formula	symmetry	system	functional	remark	result
cubic yttrium sesquioxide	Ia$\bar{3}$, No. 206	Cl on the O site (Cl$_{O}$), charge -1, spin 1, about C1 symmetry, nucleus: Cl with 4 Y at 2.54 to 2.75 Å and 2 O at 2.90 Å, part of the defect, 2.66 Å from the atom with the most spin	HSE06 hybrid DFT	-	quadrupolar coupling constant C$_{Q}$ of chlorine-35 -4.78 MHz; asymmetry parameter η 0.88; net spin within the atom's Voronoi cell 0.013 electrons; N$_{s}$↑ − N$_{s}$↓ in the atom's PAW sphere 0.001 electrons; PAW-sphere p spin population of the atom 0.002 electrons; d-projected spin magnetization within the atom's PAW sphere 0.002 electrons
hafnium(IV) carbide	Fm$\bar{3}$m, No. 225	Nb$_{i}$ migration	optB86b-vdW on r2SCAN geometries	not checked against measurements	migration barrier in all three dimensions 1.30 eV; dissolution energy of Nb at the rate-limiting saddle point (reference: bulk niobium) 11.12 eV
LiF(100)	-	ligand transfer F* + Htfac → tfac* + HF (tfac = trifluoroacetylacetonate), which hands tfac to a top Li atom (originally bonded to 5 F), cell area 1.18 nm²	HSE06-D3(BJ)//r2SCAN+rVV10	not checked against measurements; the ligand ends on another atom	energy change of reaction, separated reactants to products after desorption 0.66 eV
non-crystalline In–Ga–Zn oxide with [In]:[Ga]:[Zn] = 2:1:1	-	O atom (neighbours In at 2.07 Å (which has 5 O), In at 2.23 Å (6 O), In at 2.27 Å (6 O), In at 2.39 Å (5 O); 2.26 Å from the defect) at an O vacancy (charge +2; the missing O was bonded to 3 In and 1 Ga; nearest metals In at 2.2 Å, In at 2.3 Å, Ga at 2.4 Å, In at 2.5 Å and In at 3.3 Å), spectral broadening 1 eV, measured ZnO peak used as the energy calibration standard	LAK with a full core hole on r2SCAN geometries	such values missed their lab check; a learned potential made the glass	leading-edge position of the O K-edge XAS at σ$_{abs}$ = 0.25 Mb 531.19 eV; center of mass of the O K-edge XAS spectrum between 528 and 548 eV 538.17 eV; O K-edge XAS peak position (1st of 2 peaks) 532.6 eV; photon energy of O K-edge absorption peak 2 of 2 540.8 eV
non-crystalline In–Ga–Zn oxide with [In]:[Ga]:[Zn] = 5:1:6	-	Zn atom (bonded to 4 O and 1 H; to 5 O without the defect; 1.93 Å from the defect) at interstitial H (charge -1; as H on metal; nearest metals Zn at 1.7 Å, Zn at 1.9 Å, In at 2.3 Å, Zn at 2.5 Å and Zn at 3.1 Å)	LAK on r2SCAN geometries	such values missed their lab check; a learned potential made the glass; usually not the lowest form at this charge; includes a lasting rearrangement of the glass	nuclear quadrupole coupling constant C_Q of ⁶⁷Zn -34.4 MHz
amorphous InZnO_x (In/Zn = 2/1)	-	O atom (bonded to 3 In and 1 Zn; to 2 In and 1 Zn without the defect; 2.72 Å from the defect) at interstitial H (charge -1; as H on metal; nearest metals Zn at 1.6 Å, Zn at 1.7 Å, In at 2.9 Å, In at 3.3 Å and Zn at 3.6 Å)	r2SCAN meta-GGA	such values missed their lab check; a learned potential made the glass; usually not the lowest form at this charge; includes a lasting rearrangement of the glass	¹⁷O quadrupole coupling constant (C_Q) -3.27 MHz; electric field gradient asymmetry parameter 0.47
hydroxylated α-Al$_{2}$O$_{3}$(0001) slab carrying 15.3 bridging OH groups per square nanometre	-	reaction O-H* + Ti(OEt)4 → O-Ti(OEt)3* + EtOH (first ligand exchange), simulation cell of area 1.37 nm²	r2SCAN+rVV10	-	slab HOMO energy vs. vacuum after reaction (any gas-phase product removed) -5.65 eV; lowest unoccupied energy level of the product slab with respect to vacuum, without any gaseous by-product -1.78 eV; change in slab dipole per cell along the outward normal from before to after the step, once any volatile product has left -0.06 e Å
vapor-phase SiHCl insertion into a bond of SiHCl$_{3}$ producing SiHCl$_{2}$SiHCl$_{2}$	-	-	PBE0-D3(BJ)//ωB97X-D3(BJ)	-	Δ$_{r}$H(298 K) -199.6 kJ/mol
bare Cu(100)	-	ordered monolayer of the thiol C11H22S (R-SH → RS* + ½ H2, R = undec-10-enyl), 4.51 molecules per nm², 2 per cell	optB88-vdW on rev-vdW-DF2 geometries	not checked against measurements; without the metal adatoms that real thiolates bind	ΔE$_{rxn}$ per molecule (vs uncoated surface + gas, negative if favourable) -2.55 eV
bare C54-TiSi2(001)	-	C atom (bonded to 3 H and Si; one of 3 alike) of intact adsorbed SiMe3(NMe2), coverage 0.64 per nm²	r2SCAN ΔSCF on r2SCAN+rVV10 geometries	not checked against measurements; the thin slab distorts; the surface is metastable, as it has a lower form; a bond of the surface opens; the hole is probably overscreened in this small cell; a charge-transfer final state, so the main line may lie higher	core-level C 1s binding-energy shift (relative to C bonded to 3 H and Si in gaseous SiMe3(NMe2), after adding the adsorbate-free surface's work function) -0.33 eV
otherwise uncovered (110) surface of InSb	-	reaction H* + H* → H2(g) (recombinative desorption) at two bonded surface atoms (In-H and Sb-H), surface supercell of 1.80 nm²	transition-state theory on r2SCAN+rVV10	this method missed its lab check on barriers	log10 k (k in s⁻¹) at 300 °C 3.7; log10 k (k in s⁻¹) at 400 °C 5.1; log10 k (k in s⁻¹) at 500 °C 6.2
non-crystalline In–Ga–Zn oxide with [In]:[Ga]:[Zn] = 1:4:1	-	O atom (bonded to 2 Ga and 2 Zn; 3.41 Å from the defect) at interstitial H (charge +1; as a hydroxyl; nearest metals Ga at 2.4 Å, Ga at 2.4 Å, Zn at 2.4 Å, Ga at 2.8 Å and Zn at 3.1 Å)	HSE06 on r2SCAN geometries	such values missed their lab check; a learned potential made the glass	¹⁷O quadrupole coupling constant (C_Q) 4.33 MHz